{"compound": "ScInGaN3", "space_group": "P3m1", "system": "-0.8% biaxial strain in the (10-10) plane", "method": "PBEsol", "remark": "doubtful", "hole mass (harmonic mean over directions) [m_e]": 0.647}